Computed values

| Compound | Space group | System | Functional | Remark | Result |
|---|---|---|---|---|---|
| rutile chromium(IV) oxide | #136 | - | AM05 | not the ground state | density of states within about 0.2 eV of the Fermi energy 0.738 states/eV per atom; maximum spin magnetic moment on a single atom 1.748 μB |
| Y3C | R-3c | on the lattice of Y3O | r²SCAN+SOC | - | density of states within about 0.2 eV of the Fermi energy 1.270 states/eV per atom |
| Ti3ReNi2 | #123 | +3% strain along the [100] axis, no transverse cell relaxation | HSE06 | - | density of states within about 0.2 eV of the Fermi energy 0.709 states/eV per atom; strain energy per atom 12.21 meV atom⁻¹; stress along the uniaxial loading direction (positive for tension) 9.054 GPa |
| Ba2CoGa | #160 | +0.5% strain applied along the [11-20] axis | PBEsol | - | density of states within about 0.2 eV of the Fermi energy 1.167 states/eV per atom; strain energy per atom 0.019 meV atom⁻¹; stress along the uniaxial loading direction (positive for tension) 0.044 GPa |
| Co4CuAgAl2 | Cmmm | - | PBEsol+SOC | - | density of states within about 0.2 eV of the Fermi energy 1.459 states/eV per atom; maximum spin magnetic moment on a single atom 1.112 μB; maximum absolute local orbital moment 0.098 μB |
| niobium gallium carbide MAX phase | - | - | rVV10 | - | density of states within about 0.2 eV of the Fermi energy 0.459 states/eV per atom |
| TiNbGa2As2 | #99 | - | LDA | - | density of states within about 0.2 eV of the Fermi energy 0.476 states/eV per atom |
| Pb3MgPtTe5 | #160 | - | r²SCAN | - | density of states within about 0.2 eV of the Fermi energy 0.403 states/eV per atom |
| GeSiC | #44 | -3% strain applied along the [100] axis | HSE06 | - | density of states within about 0.2 eV of the Fermi energy 0.077 states/eV per atom; strain energy per atom 11.50 meV atom⁻¹; stress along the uniaxial loading direction (positive for tension) -7.774 GPa |
| La2Fe2Al2C | #12 | +1.6% biaxial (001) strain at constant perpendicular cell length | r²SCAN | - | density of states within about 0.2 eV of the Fermi energy 0.622 states/eV per atom; strain energy per atom 5.374 meV atom⁻¹; mean in-plane normal stress in the tension-positive convention 2.684 GPa |
| Ba2N2H | #15 | +1% (001) biaxial strain | PBEsol | - | density of states within about 0.2 eV of the Fermi energy 0.409 states/eV per atom; strain energy per atom 0.523 meV atom⁻¹; mean in-plane normal stress in the tension-positive convention 0.442 GPa |
| ordered Si0.5Ge0.25Sn0.25 | #160 | - | PBEsol | - | density of states within about 0.2 eV of the Fermi energy 0.083 states/eV per atom |
| Pd2B | #12 | - | WC | - | density of states within about 0.2 eV of the Fermi energy 0.358 states/eV per atom |
| InAlBSb3 | #156 | - | MS0 | - | density of states within about 0.2 eV of the Fermi energy 0.074 states/eV per atom |
| MgTi5 | #187 | at p = 10 GPa | OFR2 | - | density of states within about 0.2 eV of the Fermi energy 0.893 states/eV per atom |
| Ni5Al3 | #65 | +1% (100) biaxial strain | HSE06 | - | density of states within about 0.2 eV of the Fermi energy 0.333 states/eV per atom; strain energy per atom 1.385 meV atom⁻¹; mean in-plane normal stress in the tension-positive convention 2.034 GPa |
| HgBe4S2Te3 | #160 | - | PBEsol | - | density of states within about 0.2 eV of the Fermi energy 0.112 states/eV per atom |
| SrMgPt2Si2 | #164 | - | r²SCAN+SOC | - | density of states within about 0.2 eV of the Fermi energy 0.355 states/eV per atom |
| Ta3Nb4 | I4/mmm | -0.8% biaxial strain in the (001) plane | r²SCAN+SOC | - | density of states within about 0.2 eV of the Fermi energy 1.413 states/eV per atom; strain energy per atom 1.757 meV atom⁻¹; mean in-plane normal stress in the tension-positive convention -1.742 GPa |
| VRuAgZn | #216 | - | r²SCAN | - | density of states within about 0.2 eV of the Fermi energy 0.678 states/eV per atom; average v_F 3.174 10⁵ m/s; electron spin polarization in an energy window around E_F 30.22 %; maximum spin magnetic moment on a single atom 1.798 μB |
| Hf2CoN | #63 | -2.4% strain along the [010] axis, no transverse cell relaxation | HSE06 | - | density of states within about 0.2 eV of the Fermi energy 0.338 states/eV per atom; strain energy per atom 8.808 meV atom⁻¹; stress along the uniaxial loading direction (positive for tension) -8.921 GPa |
| NiAs2 | Pnnm | on the lattice of NiP2 | SCAN | - | density of states within about 0.2 eV of the Fermi energy 0.265 states/eV per atom |
| YHfCu4Al2 | #187 | - | r²SCAN | - | density of states within about 0.2 eV of the Fermi energy 0.313 states/eV per atom |
| CaLa2SnN | #123 | - | LDA+SOC | - | density of states within about 0.2 eV of the Fermi energy 0.492 states/eV per atom |
| Hf2Sn | #65 | - | AM05 | - | density of states within about 0.2 eV of the Fermi energy 0.683 states/eV per atom |
| RuSi | Cmcm | - | LAK | - | density of states within about 0.2 eV of the Fermi energy 0.645 states/eV per atom; average v_F 4.748 10⁵ m/s |
| Hf2Ti2CN3 | Pmmm | - | LDA | - | density of states within about 0.2 eV of the Fermi energy 0.344 states/eV per atom |
| Hf2TiTe6 | #164 | +2% (0001) biaxial strain | r²SCAN+D3(BJ)-ATM | - | density of states within about 0.2 eV of the Fermi energy 0.270 states/eV per atom; strain energy per atom 6.799 meV atom⁻¹; mean in-plane normal stress in the tension-positive convention 1.690 GPa |
| Mg3Zr | #65 | - | PBEsol | - | density of states within about 0.2 eV of the Fermi energy 0.756 states/eV per atom; average v_F 3.966 10⁵ m/s; orientationally averaged unscreened plasma frequency 4.524 eV; orientationally averaged ρλ figure of merit 12.12 10⁻¹⁶ Ω m² |
| TaV2SiC4 | #156 | +2% (10-10) biaxial strain | HISS | - | density of states within about 0.2 eV of the Fermi energy 0.382 states/eV per atom; strain energy per atom 12.05 meV atom⁻¹; mean in-plane normal stress in the tension-positive convention 8.167 GPa |
| Pd7Ga | #225 | fixed Pd7Sn cell | r²SCAN+SOC | - | density of states within about 0.2 eV of the Fermi energy 1.335 states/eV per atom |
| Ru2NiAl3 | #164 | +3% (0001) biaxial strain | PBEsol | - | density of states within about 0.2 eV of the Fermi energy 0.245 states/eV per atom; strain energy per atom 28.75 meV atom⁻¹; mean in-plane normal stress in the tension-positive convention 11.57 GPa |